DFT results

Calculations on In_1 on Cu(111) with r²SCAN+rVV10 yield a distance to the closest Cu atom at the transition state for the easiest surface hop of 2.63 Å, a z_TS − z_top(clean) for the lowest-barrier hop of 2.25 Å, a q_Bader(TS), lowest-barrier hop of 0.41 e and an absolute value of the Hirshfeld-projected spin moment on the adatom, easiest-hop TS of 0.00 Bohr magnetons.